Computed values

HSE06 on r2SCAN geometries predicts that a Ga atom (bonded to 4 O; 3.90 Å from the defect) at an O vacancy holding one H (charge +1; as H on metal; the missing O was bonded to 2 Ga and 1 Zn; nearest metals Ga at 1.8 Å, Zn at 1.8 Å, Ga at 2.9 Å, Zn at 3.8 Å and Ga at 3.9 Å) in non-crystalline InGaZnO₄ (remark: such values missed their lab check; a learned potential made the glass) has a gallium-71 quadrupolar coupling C_Q of -9.0 MHz.